monoclinic ordered In0.5Al0.5Sb(010) slab (#8), 8.4 Å thick film; DFT (PBEsol) (remark: doubtful); DOS within ~0.2 eV of EF 0.360 states/eV per atom
Nb4Mn5Al (P4/mmm), (110) surface, 8.6 Å film; DFT (PBEsol); DOS within ~0.2 eV of EF 0.920 states/eV per atom; spin polarization around the Fermi energy -34.35 %; maximum local spin moment 2.099 μB
orthorhombic B4 Nb2 Sc1(100) slab (#71), 7.8 Å thick film; N12; DOS within ~0.2 eV of EF 0.484 states/eV per atom
Au1 Cu1 Mg1 Y1, film with its surfaces parallel to the (110) planes, thickness of about 7 Å, with substitution of the outermost Au by Ag; r2SCAN meta-GGA (remark: doubtful); DOS within ~0.2 eV of EF 0.509 states/eV per atom
tetragonal Ag2 Cu1 Mg1 (#139); r2SCAN meta-GGA; DOS within ~0.2 eV of EF 0.277 states/eV per atom; Fermi velocity averaged over the Fermi surface 12.95 10⁵ m/s
Cs2TcBr6 (Fm-3m), (110) surface, 7.4 Å film; optB88-vdW; DOS within ~0.2 eV of EF 1.642 states/eV per atom
monoclinic Ag2 Ga1 Zn8(100) slab (#12), 13.4 Å thick film; N12; DOS within ~0.2 eV of EF 0.308 states/eV per atom
orthorhombic Ir5 Rh1(110) slab (#38), 6.9 Å thick film; DFT (PBEsol); DOS within ~0.2 eV of EF 1.252 states/eV per atom
PtCu (I41/amd), (001) surface, 15.2 Å film; WC; DOS within ~0.2 eV of EF 1.066 states/eV per atom
orthorhombic Cu3 Ni1 Pt1(110) slab (#44), 6.3 Å thick film; HSE06 hybrid DFT; DOS within ~0.2 eV of EF 0.380 states/eV per atom
monoclinic Ag1 B1 Pt2(100) slab (#11), 11.2 Å thick film; r2SCAN meta-GGA; DOS within ~0.2 eV of EF 0.303 states/eV per atom
orthorhombic Al2 Hf1 Ir1 (#63); rMS-RPBEl; DOS within ~0.2 eV of EF 0.439 states/eV per atom
HfZrMo (I4mm), (100) surface, 6.7 Å film; HSE06 hybrid DFT; DOS within ~0.2 eV of EF 0.919 states/eV per atom
monoclinic In2 Sn1(001) slab (#12), 13.0 Å thick film; MS-B86bl (remark: doubtful); DOS within ~0.2 eV of EF 0.452 states/eV per atom
Fe6Ga (R-3m), (0001) surface, 11.4 Å film; HISS (remark: doubtful: the cells may be in different spin or electronic states, so their differences needn't come from the stated change); DOS within ~0.2 eV of EF 0.247 states/eV per atom; spin polarization around the Fermi energy -7.08 %; maximum local spin moment 3.381 μB
trigonal Au3 Rh2 Zn4(10-10) slab (#164), 14.8 Å thick film; r²SCAN+D3(BJ)+SOC; DOS within ~0.2 eV of EF 0.330 states/eV per atom
tetragonal Ge2 Sn1 (#141); HSE06 hybrid DFT; DOS within ~0.2 eV of EF 0.014 states/eV per atom
tetragonal Nb5 Ta2(110) slab (#139), 4.6 Å thick film; DFT (PBEsol); DOS within ~0.2 eV of EF 1.411 states/eV per atom
tetragonal Co3 Ni2 Pd1 (#123); r2SCAN meta-GGA; DOS within ~0.2 eV of EF 0.748 states/eV per atom; spin polarization around the Fermi energy -61.66 %; maximum local spin moment 2.065 μB
tetragonal Ru1 Si1 Y1(100) slab (#129), 10.4 Å thick film; r2SCAN meta-GGA; DOS within ~0.2 eV of EF 0.817 states/eV per atom
tetragonal In1 Ir2 W1(110) slab (#123), 8.1 Å thick film; r²SCAN+SOC (remark: doubtful); DOS within ~0.2 eV of EF 0.688 states/eV per atom
Ag3 Sn1, film with its surfaces parallel to the (100) planes, ~9 Å thick ({11-20} of the parent hexagonal lattice), outermost Ag replaced by Au; N12 (remark: doubtful); DOS within ~0.2 eV of EF 0.464 states/eV per atom
Co3PtNi2, (001) film, about 10 Å thick, with Fe for the outermost Co; DFT (PBEsol); DOS within ~0.2 eV of EF 1.029 states/eV per atom; maximum local spin moment 3.034 μB
tetragonal Ga1 Mn2 Mo1(110) slab (#123), 4.2 Å thick film; r2SCAN meta-GGA (remark: doubtful); DOS within ~0.2 eV of EF 0.654 states/eV per atom; spin polarization around the Fermi energy -17.14 %; maximum local spin moment 3.672 μB
cubic Mg1 Ni2 Zr1 (#225); HSE12s; DOS within ~0.2 eV of EF 0.537 states/eV per atom; Fermi velocity averaged over the Fermi surface 5.942 10⁵ m/s
tetragonal Ge1 Ta1 Y1 (#129); vdW-DF3-opt1; DOS within ~0.2 eV of EF 0.996 states/eV per atom
tetragonal La1 N1 Rh1 Si1 (#129); rMGGAC; DOS within ~0.2 eV of EF 0.326 states/eV per atom
tetragonal Pt5 Rh1(110) slab (#123), 5.8 Å thick film; DFT (PBEsol); DOS within ~0.2 eV of EF 1.785 states/eV per atom
tetragonal In2 Pd1 Zr1(110) slab (#123), 4.5 Å thick film; HISS; DOS within ~0.2 eV of EF 0.728 states/eV per atom
AgSn4 (P4/nbm), (101) surface, 8.8 Å film; r²SCAN+SOC (remark: doubtful); DOS within ~0.2 eV of EF 0.342 states/eV per atom
orthorhombic Co1 Fe7(110) slab (#69), 9.9 Å thick film; DFT (PBEsol) (remark: doubtful); DOS within ~0.2 eV of EF 1.477 states/eV per atom; spin polarization around the Fermi energy 0.92 %; maximum local spin moment 2.128 μB
orthorhombic Mn1 N3 Zn2(100) slab (#36), 9.4 Å thick film; WC (remark: not the ground state); DOS within ~0.2 eV of EF 0.229 states/eV per atom; spin polarization around the Fermi energy -3.85 %; maximum local spin moment 1.604 μB